| formula | symmetry | theory | remark | ΔH_f [eV per atom] |
|---|---|---|---|---|
| C8H19AlCl2N2 | P2_1, no. 4 | LDA | - | -0.47 |
| FeCuRbTe2 | I-4m2, no. 119 | MACE-MPA-0 (machine-learned potential) | not the ground state | -0.36 |